Computed values

Q: What does B3LYP-D4/C-PCM with no outer waters give for the [TiF(H<sub>2</sub>O)<sub>5</sub>]³⁺ complex in water (octahedral, spin multiplicity 1)?
A: The r(Ti–F) is 1.748 Å, the shortest titanium–water bond length is 1.974 Å and the Ti–H2O bond length (max) is 2.034 Å.